Simulation summary

crystal, symmetry, method, single-crystal elastic constant C33 [GPa], single-crystal elastic constant C44 [GPa], ν_VRH, longitudinal wave velocity of the polycrystalline aggregate [km/s], polycrystalline shear wave velocity [km/s], Debye temperature derived from elastic moduli [K]
LuIrF6, "R-3, no. 148", BLYP, 59.84, 40.57, 0.183, 2.936, 1.828, 239.4
MoZn8, "I4/mmm, no. 139", PBEsol, 170.5, 69.76, 0.313, 4.751, 2.477, 343.5